Simulation summary

1. Na₇NbP₄ (sodium niobium phosphide) in Pmn2₁: r2SCAN main component Vzz of the EFG tensor at Nb 0.81 ×10²¹ V/m², Nb quadrupolar asymmetry parameter ηQ 0.36, Nb NQCC (absolute value) 6.24 MHz, highest Nb NQR frequency 1.03 MHz
2. Ba₂BiRuO₆ (barium bismuth ruthenium oxide) in Fm3̄m: r2SCAN main component Vzz of the EFG tensor at Ba 0.13 ×10²¹ V/m², Ba quadrupolar asymmetry parameter ηQ 0.00, Ba NQCC (absolute value) 0.744 MHz, highest Ba NQR frequency 0.372 MHz, main component Vzz of the EFG tensor at Bi 0.00 ×10²¹ V/m², main component Vzz of the EFG tensor at Ru -0.033 ×10²¹ V/m²
3. Cs2AgI3 in Pnma: r²SCAN+rVV10 main component Vzz of the EFG tensor at Ag -2.30 ×10²¹ V/m², Ag quadrupolar asymmetry parameter ηQ 0.74
4. LaCoH₆ (lanthanum cobalt hydride) in R3̄m: r2SCAN main component Vzz of the EFG tensor at La 6.65 ×10²¹ V/m², La quadrupolar asymmetry parameter ηQ 0.00, La NQCC (absolute value) 33.1 MHz, highest La NQR frequency 7.10 MHz, main component Vzz of the EFG tensor at Co -2.21 ×10²¹ V/m², Co quadrupolar asymmetry parameter ηQ 0.00
5. sodium hexafluorostannate (Na₂SnF₆) in P4₂/mnm: r2SCAN main component Vzz of the EFG tensor at Na -0.47 ×10²¹ V/m², Na quadrupolar asymmetry parameter ηQ 0.94, Na NQCC (absolute value) 1.17 MHz, highest Na NQR frequency 0.665 MHz, main component Vzz of the EFG tensor at Sn -3.15 ×10²¹ V/m², Sn quadrupolar asymmetry parameter ηQ 0.99
6. Cs₂RbTiF₆ (cesium rubidium titanium fluoride) in P1̄: r²SCAN+U main component Vzz of the EFG tensor at Cs 1.22 ×10²¹ V/m², Cs quadrupolar asymmetry parameter ηQ 0.23, Cs NQCC (absolute value) 0.101 MHz, highest Cs NQR frequency 0.022 MHz, main component Vzz of the EFG tensor at Rb 0.81 ×10²¹ V/m², Rb quadrupolar asymmetry parameter ηQ 0.73
7. VMnP (vanadium manganese phosphide) in P6̄2m: r2SCAN main component Vzz of the EFG tensor at V -2.39 ×10²¹ V/m², V quadrupolar asymmetry parameter ηQ 0.83, V NQCC (absolute value) 3.00 MHz, highest V NQR frequency 0.596 MHz, main component Vzz of the EFG tensor at Mn -0.91 ×10²¹ V/m², Mn quadrupolar asymmetry parameter ηQ 0.35
8. U(HPO3)2 in P-3m1: r²SCAN+rVV10 main component Vzz of the EFG tensor at O 8.44 ×10²¹ V/m², O quadrupolar asymmetry parameter ηQ 0.05, O NQCC (absolute value) 5.23 MHz, highest O NQR frequency 1.57 MHz